First-principles data

| Compound | Space group | Case | Functional | Result |
|---|---|---|---|---|
| Ba2CrSO6 | I4/mmm | - | r²SCAN | magnetic moment 0.40 μB per atom |
| In2GaSe3 | C2/m | -4.5% biaxial strain in the (001) plane | PET-OMat-S+D3(BJ) (machine-learned potential) | volume 25.8 Å³ per atom |
| InGaO3 | R3c | - | r²SCAN | elastic constant C33 254.3 GPa; elastic constant C44 71.09 GPa |
| AlB3As4 | Imm2 | - | DFT-LDA | formation energy 0.55 eV per atom |
| ordered Sc0.5In0.5N | Pmmn | - | GGA-PBE | density 6.340 g/cm³; mean distance to the nearest neighbour 2.264 Å; lattice constant a 3.280 Å; lattice constant b 4.625 Å; lattice constant c 6.485 Å; mean distance from the In site to its 6 nearest neighbours 2.340 Å |
| NbW3S7Se | Pm | +1% biaxial strain in the (001) plane | DFT-LDA | energy relative to the unstrained cell 3.144 meV/atom; mean in-plane stress, positive in tension 2.830 GPa |
| ordered Sn2.5Si1.5C | Cm | - | PET-OMat-S (machine-learned potential) | formation energy 0.43 eV per atom |
| Li6O2ClBr | P4/mmm | +2% biaxial strain in the (001) plane, other dimensions held | TPSS | electron effective mass 0.47 electron masses |